Simulation summary

compound  symmetry  system  experimental value  method  remark  result
PbSe  Cmcm  -  PbSe (rock salt, Fm-3m): density 8.26 g/cm³  vdW-DF-cx  -  mass density 8.53 g/cm3; signed distance to the hull of all other phases (positive above) 39 meV/atom
L21 Ni2CuSn  -  (110) slab  -  DFT-r2SCAN  on (110), next to Ni  r2SCAN E_act for H2_ads dissociation 0.00 eV; r2SCAN saddle-point energy for H2 dissociation -0.24 eV
Tl6Ti5Nb7O30  Cm, #8  -  -  DFT-r2SCAN  -  E_f -2.67 eV/atom
NdZrSb  I4/mmm  -  -  DFT-r2SCAN  -  mean atomic volume 27.0 Å3/atom
LaSbSe  P4/nmm, #129  (001) slab  -  DFT-r2SCAN  -  ΔE_ads of undissociated H2 at the r²SCAN level -0.11 eV
Co7NiGe16  Fm-3m, #225  -  -  DFT-r2SCAN  -  mass density 7.70 g/cm3; signed distance to the hull of all other phases (positive above) 53 meV/atom; crystal binding energy relative to isolated atoms 4.19 eV/atom; DOS at the Fermi level 0.34 per eV per atom
Sr11P6O2  P-4m2, #115  -  -  DFT-r2SCAN  -  signed distance to the hull of all other phases (positive above) 49 meV/atom
Nd3MnSi5  P-62m, #189  -  -  DFT-r2SCAN  4f moments left out  net spin moment 0.33 μB per atom
ScNbRu2  F-43m, #216  -  -  DFT-r2SCAN  -  G-modulus 47 GPa; elastic modulus 130 GPa
TlSrVO4  P212121, #19  -  -  DFT-r2SCAN  -  net spin moment 0.00 μB per atom
SrLaMnSbO6  Pc  -  -  r2SCAN+U  -  maximum on-site magnetic moment 4.21 Bohr magnetons; saturation magnetic polarisation J_s 0.00 T; energy by which FM order is favored over the best competing order -14 meV per magnetic atom
Ge9Te2  P-4m2, #115  -  -  r2SCAN+rVV10  -  net spin moment 0.00 μB per atom
Li2Ca9PbNi4Si8O32  P1  -  -  DFT-r2SCAN  -  mass density 3.72 g/cm3; signed distance to the hull of all other phases (positive above) 42 meV/atom; crystal binding energy relative to isolated atoms 5.84 eV/atom
V2O5  I4/m  -  V2O5 (Pmmn): bulk modulus 50 GPa  DFT-r2SCAN  -  incompressibility 34 GPa
BaTcO3  Pm-3m, #221  -  -  DFT-r2SCAN  -  mean atomic volume 13.2 Å3/atom
Cu15IrB16S32  P-4, #81  -  -  r2SCANh  -  bandgap calculated with spin–orbit coupling (SOC) 1.44 eV; mass density 4.32 g/cm3; signed distance to the hull of all other phases (positive above) 40 meV/atom